Calculated properties

Within derived from AMSET without the carriers' screening of phonons (r2SCAN's bands fitted to HSE06's, with spin-orbit coupling), and from the phonons' Boltzmann equation (r2SCAN+rVV10), hexagonal Cu1 La3 Se7 Sn1 (space group P6$_3$, No. 173) is found to have a figure of merit zT at 900 K and optimal electron doping, with κ$_l$ scaled from its 300 K value of 0.58.